Relaxed structures from a DFT study of the aqueous cleavage of the Si-Ge bond of Si(OH)3-Ge(SiH3)3 (a cluster model of SiGe) by HF2⁻; 3 further explicit waters

They can include metastable forms and fragments. Learned potentials proposed many of the starting structures.

The reactants' complex (2 F, 1 Ge, 19 H, 6 O and 4 Si atoms, charge -1, singlet), relaxed in B3LYP-D4 in a continuum of water:
32
pbc="F F F"
O -1.73 1.453 0.123
Si -0.512 0.372 -0.061
O -0.524 -0.365 -1.53
O 0.903 1.209 0.123
Ge -0.828 -1.311 1.588
Si 1.101 -2.714 1.71
Si -1.19 -0.271 3.706
Si -2.73 -2.632 1.008
F 2.922 -0.168 -3.211
F 0.828 0.739 -3.51
O -1.674 3.572 -1.561
O 3.127 -0.142 -0.513
O 0.958 3.037 -2.081
H -1.765 2.239 -0.489
H -0.049 0.056 -2.293
H 1.75 0.719 -0.074
H 2.273 -1.95 2.212
H 0.856 -3.853 2.634
H 1.434 -3.262 0.37
H -0.053 0.627 4.04
H -1.316 -1.284 4.786
H -2.435 0.541 3.678
H -2.99 -3.675 2.036
H -3.94 -1.775 0.897
H -2.513 -3.308 -0.298
H 1.952 0.252 -3.372
H -0.733 3.462 -1.854
H -2.207 3.412 -2.355
H 3.943 0.316 -0.262
H 3.134 -0.162 -1.498
H 1.074 2.574 -1.226
H 0.934 2.293 -2.725

The products' complex (2 F, 1 Ge, 19 H, 6 O and 4 Si atoms, charge -1, singlet), relaxed in B3LYP-D4 in a continuum of water:
32
pbc="F F F"
O 0.932 -2.041 1.799
Si 0.462 -0.839 2.784
O 1.034 0.614 2.334
O -1.126 -0.827 3.091
Ge 0.736 0.268 -1.352
Si 1.318 2.584 -1.3
Si 2.686 -1.079 -1.055
Si -0.322 -0.259 -3.429
F 1.198 -1.159 4.188
F -2.682 -1.24 1.163
O -0.789 2.434 1.662
O -0.971 -2.88 0.108
O -2.746 1.182 0.229
H 0.281 -2.376 1.121
H -0.273 -0.025 -0.233
H -1.782 -0.992 2.333
H 0.11 3.44 -1.424
H 2.222 2.889 -2.442
H 2.027 2.933 -0.043
H 3.412 -0.719 0.188
H 2.343 -2.524 -1.021
H 3.602 -0.852 -2.206
H 0.605 -0.016 -4.566
H -1.535 0.579 -3.628
H -0.733 -1.688 -3.457
H -1.227 2.784 2.452
H -1.512 1.992 1.142
H 0.363 1.311 2.082
H -1.692 -2.263 0.422
H -0.783 -2.61 -0.804
H -2.421 1.143 -0.683
H -2.735 0.234 0.546

An intermediate (2 F, 1 Ge, 19 H, 6 O and 4 Si atoms, charge -1, singlet), relaxed in B3LYP-D4 in a continuum of water:
32
pbc="F F F"
O 1.432 0.577 0.572
Si 0.633 0.42 -1.024
O 0.182 2.053 -0.973
O 2.128 0.009 -1.685
Ge -0.862 -1.311 -0.269
Si 0.01 -2.656 1.503
Si -2.961 -0.418 0.446
Si -1.376 -2.763 -2.094
F 3.16 2.116 1.038
F -0.11 0.282 -2.614
O 4.547 1.329 -1.199
O -0.132 1.147 2.729
O -1.19 3.102 1.153
H 0.822 0.694 1.344
H -0.287 2.334 -1.773
H 2.36 1.406 0.798
H 0.13 -1.888 2.771
H 1.362 -3.171 1.154
H -0.863 -3.833 1.771
H -3.418 0.647 -0.489
H -2.87 0.177 1.806
H -4.016 -1.468 0.485
H -2.28 -2.1 -3.073
H -0.141 -3.17 -2.82
H -2.053 -4.008 -1.635
H 2.072 -0.171 -2.635
H 4.255 1.734 -0.357
H 3.748 0.819 -1.456
H -0.795 0.479 2.958
H -0.633 1.863 2.265
H -2.134 3.02 0.948
H -0.722 2.75 0.355

An intermediate (2 F, 1 Ge, 19 H, 6 O and 4 Si atoms, charge -1, singlet), relaxed in B3LYP-D4 in a continuum of water:
32
pbc="F F F"
O 1.193 -0.362 1.876
Si -0.105 -0.508 2.854
O -0.053 -1.926 3.629
O -1.499 -0.16 2.109
Ge 0.804 1.795 -0.562
Si 2.06 3.605 -1.545
Si 0.436 0.639 -2.648
Si -1.324 2.934 -0.604
F 0.006 0.589 4.029
F -0.756 -4.082 2.327
O -2.032 -1.262 -0.297
O 1.955 -2.352 0.084
O -0.462 -3.445 0.081
H 1.159 0.372 1.187
H -0.315 -2.761 3.16
H -1.699 -0.534 1.213
H 2.31 4.716 -0.574
H 1.452 4.267 -2.743
H 3.421 3.171 -1.993
H 1.586 -0.237 -3.037
H 0.146 1.464 -3.864
H -0.73 -0.303 -2.566
H -2.466 1.995 -0.38
H -1.676 3.677 -1.857
H -1.438 3.951 0.488
H 1.776 -1.64 0.74
H -1.699 -0.776 -1.073
H -2.976 -1.407 -0.469
H 2.167 -1.884 -0.739
H -1.076 -2.687 -0.098
H 0.462 -3.059 0.014
H -0.625 -3.794 1.257
